{"compound": "orthorhombic WP2", "system": "Cd substituting for W, on 1 of 12 sublattice sites", "method": "PBEsol", "DOS within ~0.4 eV of EF [states/eV per atom]": 0.231}
{"compound": "MgLaCu2Si2", "space_group": "C2/m", "method": "HSE06", "DOS within ~0.4 eV of EF [states/eV per atom]": 0.298}
{"compound": "La3YSb4", "space_group": "Cmmm", "system": "neutral O interstitial, 32-atom supercell", "method": "r2SCAN", "DOS within ~0.4 eV of EF [states/eV per atom]": 0.117}
{"compound": "NdPdGe2", "space_group": "Cmcm", "method": "MS0", "DOS within ~0.4 eV of EF [states/eV per atom]": 0.700, "degree of spin polarisation around EF [%]": 44.73, "largest atomic spin magnetic moment [Bohr magnetons]": 2.680}
{"compound": "Mo7Ag", "space_group": "P4/mmm", "method": "PBEsol", "DOS within ~0.4 eV of EF [states/eV per atom]": 0.827}
{"compound": "Ba2AuZn3", "space_group": "Fmmm", "system": "neutral missing Au atom, 36-atom supercell", "method": "r2SCAN", "DOS within ~0.4 eV of EF [states/eV per atom]": 0.718}
{"compound": "Co5Al6", "space_group": "Immm", "method": "PBEsol", "DOS within ~0.4 eV of EF [states/eV per atom]": 0.462}
{"compound": "La2InSi2", "space_group": "P4/mbm", "system": "Ga substituting for Si, on 1 of 12 sublattice sites", "method": "r2SCAN+SOC", "DOS within ~0.4 eV of EF [states/eV per atom]": 0.434}
{"compound": "W2TiMoSe8", "space_group": "Pmm2", "system": "neutral Se self-interstitial, 24-atom supercell", "method": "HSE06", "remark": "doubtful: the cells may differ in a second way, such as a distortion that only some of them made, so their differences needn't come from the stated change", "DOS within ~0.4 eV of EF [states/eV per atom]": 0.255}
{"compound": "VMo3Ga2C2", "space_group": "P3m1", "system": "neutral Mo-on-V antisite, 32-atom cell", "method": "r2SCAN+D3(BJ)+SOC", "DOS within ~0.4 eV of EF [states/eV per atom]": 0.555}
{"compound": "A15 Ta3Au", "space_group": "Pm-3n", "system": "Nb substituting for Au, with 12.5% niobium", "method": "r2SCAN+D3(BJ)-ATM", "DOS within ~0.4 eV of EF [states/eV per atom]": 0.973}
{"compound": "Mg3Ir2ZnSi2", "space_group": "P3m1", "system": "Cu substituting for Mg (next to 4 Ir, 4 Mg and 3 Si), on 1 of 12 sublattice sites", "method": "mBEEF", "DOS within ~0.4 eV of EF [states/eV per atom]": 0.304}
{"compound": "Sc3SnO", "space_group": "Pm-3m", "system": "C substituting for O, 1 in 8", "method": "OFR2", "DOS within ~0.4 eV of EF [states/eV per atom]": 0.909}
{"compound": "LaPt2Zn4", "space_group": "P42/mnm", "system": "neutral missing Zn atom, 28-atom supercell", "method": "PBEsol", "DOS within ~0.4 eV of EF [states/eV per atom]": 0.407}
{"compound": "Nb3Ir4Zn", "space_group": "P4/mmm", "method": "SCAN+rVV10", "DOS within ~0.4 eV of EF [states/eV per atom]": 0.750}
{"compound": "Sc6Au5Ag", "space_group": "Cmmm", "method": "r2SCAN+SOC", "DOS within ~0.4 eV of EF [states/eV per atom]": 0.701}